Computed values

reaction (CH3)2NNH2* → N(CH3)2* + NH2* on Mo(110) precovered with 1.1 PhMe per nm², cell cross-section 1.75 nm^2; harmonic transition-state theory on rev-vdW-DF2 (remark: this method missed its lab check on clean surfaces' barriers; any barrier to entering the layer is left out; may be too fast, as any rise to the separated fragments isn't counted); log10 of the reaction probability per collision from the gas (300 °C, if the layer doesn't block it) 0.0